1. CuZn2AlS4 (copper zinc aluminum sulfide) (#121), (101) facet: RPBE (remark: on (101), next to Cu, S and Zn) DFT-RPBE energy of side-by-side H2 dissociation products 0.07 eV
2. Zr2PSe2 (#166): r²SCAN+rVV10 calculated density 5.50 g/cm3, E_hull (compound itself excluded from the hull) 5 meV per atom, cohesive energy 5.75 eV atom⁻¹, D(EF) 0.30 per eV per atom
3. Ca5Si2N6 (#15): r²SCAN+rVV10 bulk modulus B0 107 GPa
4. NiAuIn (P63/mmc), (10-12) surface: r2SCAN r2SCAN molecular adsorption energy of H2O -0.52 eV
5. MnSi2Se4 (R-3m), (0001) surface: r²SCAN+rVV10 workfunction 4.69 eV
6. chromium monouranate (CrUO4) (#60), (101) facet: r2SCAN surface energy σ 1.31 J/m²
7. ZnAlSbTe (#160): r2SCAN calculated band gap 1.62 eV
8. 3R-MoSe2 (R3m): QSGW minimum vertical gap Eg,dir in qsGW 1.90 eV [measured: MoSe2 (2H, P63/mmc): smallest direct gap 1.69 eV (single crystal, 77 K, A exciton series limit, E perpendicular to c, exciton absorption series)]
9. Ti4AlGe7 (titanium aluminum germanide) (#119): PBEsol modulus of rigidity 90 GPa, Young's modulus of elasticity 216 GPa
10. Bi2O2Se (I4/mmm): DD-RSH-CAM with spin-orbit coupling calculated smallest vertical gap relative to the band gap Eg, both from DD-RSH-CAM 0.87 eV
11. ThCr2Si2-type LaPd2As2: r2SCAN bulk modulus B0 112 GPa
12. K5Se3 (potassium selenide) (#87): HSE06 calculated lowest direct bandgap 1.65 eV, calculated Eg^SOC 1.49 eV